Calculated properties

We ran DFT-PBE on tetragonal HfNbGe2O8 (I-4m2) and found that its atomic volume is 11.9 Å^3/atom. When monoclinic SbBN2 (C2/m) (-2.4% biaxial strain in the (100) plane) is calculated with rVV10, the atomic volume is 13.7 Å^3/atom.